Computed values

amorphous SiO2 with 4.1 OH per nm², band of the rock of CH3 bonded to N (mixed with the rock of CH3 bonded to C; the lower in wavenumber of 2 such; 3 modes per cell) at the reacting site before the step O-H* + (O)2Hf(NEtMe)2* → (O)3Hf(NEtMe)* + HNEtMe (earlier: Hf(NEtMe)4 binds at O-H and loses NEtMe as HNEtMe, then the grafted group loses NEtMe as HNEtMe to another O-H), 1.5 nm² cell; r2SCAN+rVV10 (remark: such values missed their lab check in r2SCAN+rVV10; one small patch, and a learned potential made the glass); harmonic wavenumber (intensity-weighted mean): 1112 cm-1; harmonic wavenumber with D in place of H: 880 cm-1
aminated m-HfO₂(001) carrying 3.8 μ2-NH₂ and 3.8 μ2-OH per nm², band of the scissor of NH2 bonded to two Hf (2 modes per cell) at the reacting site before the step N-H* + MoO2Cl2 → N-MoO2Cl* + HCl, cell covering 1.1 square nanometres; PBEsol (remark: such values missed their lab check in r2SCAN+rVV10); harmonic wavenumber (intensity-weighted mean): 1488 cm-1
GaN, P_N-P_N associate, charge 0, Cs symmetry, local vibrational mode: the highest of 4, mainly a stretch of Ga-P, in a phonon gap; HSE06 at r2SCAN's lattice (remark: its lab check passed, but had no case like this); harmonic wavenumber: 493 cm-1
(2×2)-O/Ir(111), 0.25 ML in fcc hollow sites, band of the antisymmetric Ir-O stretch of O bonded to two Ir and Ru (one mode per cell) at the reacting site after the step RuCp2 → Ru(C5H5)* + C5H5*, cell covering 1.0 square nanometres; r2SCAN+rVV10 (remark: such values missed their lab check in r2SCAN+rVV10; the product may have lower forms); harmonic wavenumber: 306 cm-1; harmonic wavenumber with D in place of H: 304 cm-1
Si₀.₅Ge₀.₅(100) decorated with OH on each dimer's Si atom and H on its Ge atom, zigzag along the row, band of the O-H stretch of weakly hydrogen-bonded OH bonded to Si (2 modes per cell) at the reacting site after the step O-H* + SiMe3(NMe2) → O-SiMe3* + HNMe2, cell covering 1.2 square nanometres; PBEsol (remark: one random arrangement of the alloy; the product may have lower forms); harmonic wavenumber (intensity-weighted mean): 3604 cm-1
InP, C_P-Sn_In associate, charge 0, C3v symmetry, local vibrational mode: the 2nd highest of 2, 2-fold degenerate; RPBE at r2SCAN's lattice; harmonic wavenumber (64-site cell, one k-point): 499 cm-1
p(2×2)-O on Ru(0001) at a quarter monolayer in hcp hollows, band of the in-plane vibration of H bonded to three Ru (the higher in wavenumber of 2 such; one mode per cell) at the reacting site after the step MeOH → OMe* + H* (MeOH dissociates at a bond to H), cell covering 1.0 square nanometres; rev-vdW-DF2 (remark: such values missed their lab check in r2SCAN+rVV10; the product may have lower forms); harmonic wavenumber: 823 cm-1
clean Mo(110) surface, band of the N-H stretch of NH bonded to two Mo and N (one mode per cell) at the reacting site after the step N2H4 → NHNH2* + H* (N2H4 dissociates at a bond to H), cell covering 1.1 square nanometres; rev-vdW-DF2 (remark: such values missed their lab check in r2SCAN+rVV10; the product may have lower forms); harmonic wavenumber: 3293 cm-1
clean Si(001)-2×1, with its top two layers of Ge, band of the Ge-H stretch of GeH bonded to three Ge (one mode per cell) at the reacting site after the step AsH3(g) → AsH2* + H* (at the two atoms of one dimer (bare Ge and bare Ge)), cell covering 2.4 square nanometres; r2SCAN+rVV10 (remark: the product may have lower forms); harmonic wavenumber: 2071 cm-1; anharmonic wavenumber (Morse estimate): 1990 cm-1; harmonic wavenumber with D in place of H: 1475 cm-1
hexagonal La2O3 (P-3m1), Al on La's site next to a vacancy of O, charge +1, at a 6-fold site of O, C1 but nearly Cs symmetry, local vibrational mode: the 3rd highest of 4, mostly of atoms other than the defect's Al; HSE06 at r2SCAN's lattice (remark: its lab check passed, but had no case like this); harmonic wavenumber: 660 cm-1
bare Co(0001), band of the antisymmetric Co-O stretch of O bonded to three Co and Mo (one mode per cell) at the reacting site after the step MoOCl4 → MoOCl3* + Cl*, 0.8 nm² cell; rev-vdW-DF2 (remark: such values missed their lab check in r2SCAN+rVV10; the product may have lower forms); harmonic wavenumber: 326 cm-1
ordered Hf₀.₅Zr₀.₅O₂ (Pc, No. 7), W_Hf-Oᵢ associate, polar orthorhombic phase, Hf and Zr in alternate (001) planes, charge 0, at a 3-fold site of O, C1 symmetry, local vibrational mode: the 2nd highest of 2, mostly of atoms other than the defect's O; HSE06 at r2SCAN's lattice (remark: its lab check passed, but had no case like this; may lie within the host's longitudinal optical band); harmonic wavenumber: 821 cm-1